## Ge₃AsP₂ (C2/m)
r2SCAN+rVV10 results
cell volume per atom: 22.2 Å³ per atom

## SrCuAs (strontium copper arsenide) (P6₃/mmc)
strained cells' stresses (r2SCAN) results
longitudinal elastic modulus (AMSET input): 126 GPa

## LaTiNbO₆ (lanthanum titanium niobium oxide) (P312)
DFT (r2SCAN) results
density: 5.13 g/cm3
energy relative to competing phases: 23 meV per atom
cohesive energy: 6.94 eV/atom

## ilmenite-type MnSnO3 (R-3)
Boltzmann equation in r2SCAN+U results
proportion of κ_lat due to intermode phonon tunnelling at room temperature (Boltzmann transport, r²SCAN+U): 3.60 %
mean relative phonon linewidth at room temperature (BTE, r2SCAN+U): 1.91 %

## AgHgSbSe₂ (P2₁/m)
hybrid DFT (HSE06) results
theoretical lowest direct bandgap: 0.74 eV

## Ca₂Nb₂O₇ (calcium niobium oxide) (C2/m)
DFT (r2SCAN) results
bulk modulus K: 92 GPa

## Ca-La-Ir compound CaLa₃Ir₈ (R3m)
phonons alone in r2SCAN, at 300 K results
electron MFP at room temperature from r²SCAN: 1.8 nm

## Ba₂O (barium oxide) (P4/nmm)
DFT (r2SCAN) results
shear modulus μ: 7 GPa
Young's modulus E: 19 GPa

## CsBiMnCl₆ (cesium bismuth manganese chloride) (P312)
r2SCAN+rVV10 results
E_f: -1.63 eV/atom

## BeZnSn₂Sb₄ (beryllium zinc tin antimonide) (I4̄)
DFT (r2SCAN) results
shear modulus μ: 31 GPa
Young's modulus E: 76 GPa

## ScAl(BO3)2 (R-3)
r2SCAN with independent particles and HSE06's gap, at 589 nm results
refractive-index anisotropy Δn at 589 nm (when below the direct energy gap): 0.053
n at 589 nm (for ħω < direct E_g): 1.79

## C6O3N6 (P21)
r2SCAN+rVV10 results
theoretical energy gap: 2.89 eV